Task: estimate the vdW-DF-C09 result for CsTaI6 [C2/m, monoclinic] (remark: doubtful).
Answer: effective mass of electrons 0.77 m_0